Formula	Space group	Case	Theory	Remark	Result
TaF5* → TaF4* + F* on Ta-precovered, Si-terminated TaSi2(10-12) (17.7 Ta/nm²)	-	1.53 nm² of surface per periodic cell	optB88-vdW//rev-vdW-DF2	the same calculation in rev-vdW-DF2 missed its lab check on clean surfaces' barriers; an adsorbed state may be short-lived; the layer has a lower arrangement that the search missed; the surface itself rearranges; a lower path, on which other bonds change too, may exist	activation barrier relative to the adsorbed reactant 0.52 eV
zinc-blende SiGe	F-43m	P on Si's site next to a vacancy of Ge, an ordered alloy, net spin 0 μB at charge -1 and 1 μB at charge -2	hybrid DFT (HSE06)	the same atoms are lower as another defect; from an extrapolated curve; such barriers missed their lab check, and real ones can be far lower	classical barrier to hole trapping by the defect in charge state -2, from configuration-coordinate curves 0.86 eV
In-Zn-O in the amorphous phase (In:Zn at. ratio 1:1)	-	Zn atom (bonded to 4 O; 3.57 Å from the defect) at an O vacancy (charge +2; the missing O was bonded to 2 In and 2 Zn; nearest metals Zn at 2.4 Å, In at 2.5 Å, Zn at 2.7 Å, In at 2.8 Å and Zn at 2.9 Å)	DFT (r2SCAN)	not checked against measurements; a learned potential made the glass; without the cell's charged background, about 0.2 eV higher per unit of positive charge; with the core hole its sign may differ	initial-state ΔBE(Zn 1s) vs. the Zn mean in the defect-free film 0.10 eV; initial-state Zn 1s core-level binding energy shift relative to the same atom in the defect-free structure 0.05 eV
Br2 + AlCl2(NH2)(H2O) → NH2Br + AlBrCl2(H2O) (in water)	-	undissociated solutes at 1 mol L⁻¹ in pure water, no explicit solvent molecules	LC-ωPBE-D3(BJ)/SMD//B3LYP-D4	checked against only a few measurements	Gibbs free energy change for the reaction at 25 °C 54.9 kJ mol⁻¹
a-In–Ga–Zn–O with cation ratio In:Ga:Zn = 3:1:1	-	O atom (bonded to 3 In and 1 Ga at 2.08 to 2.41 Å), non-defective cell, melt-quench realization 7	r2SCAN with semicore states	such values missed their lab check; a learned potential made the glass	¹⁷O C_Q 0.91 MHz
4H-SiC	P63mc	Mg on Si's site next to vanadium (V, which isn't a vacancy) on Si's site, 4H polytype, charge 0, Cs symmetry, local vibrational mode: the 2nd highest of 3, mostly of atoms other than the defect's Mg, in a phonon gap	DFT (r2SCAN)	-	fraction of the mode's kinetic energy on a C atom 2.08 Å from the defect's Mg atom 0.55; fraction of the mode's kinetic energy on a nearby Si atom 0.06; fractional contribution of the defect's magnesium atom to the kinetic energy of the mode 0.03
2×1-reconstructed (100) face of silicon with each row consisting of identically oriented NH2–Si–Si–H dimers	-	band of the antisymmetric N-H stretch of NH2 bonded to Hf and Si (one mode per cell) at the reacting site after the step N-H* + Hf(NEtMe)4 → N-Hf(NEtMe)3* + HNEtMe, cell covering 1.2 square nanometres	DFT (PBEsol)	the product may have lower forms	harmonic wavenumber 3379 cm⁻¹
ligand substitution [Zn(H2O)6]²⁺ + C10H8N2 ⇄ [Zn(C10H8N2)(H2O)4]²⁺ + 2 H2O in aqueous medium	-	ligand, in any protonation state: 2,2′-bipyridine	ωB97M-V/C-PCM//B3LYP-D4 with no outer waters	the same calculation in ωB97M-V/SMD missed its lab check	log10 of the stability constant at 25 °C 11.1